DFT results

Within HSE06 with spin-orbit coupling where it matters, at 300 K, Zn₃BeTe₄ (P4̄3m) is found to have a valence-band DOS effective mass md* from HSE06 of 0.77 m_0.

CdInSbTe (R3m) was studied in HSE06 with spin-orbit coupling where it matters, at 300 K, where its valence-band DOS effective mass md* from HSE06 equals 0.26 m_0.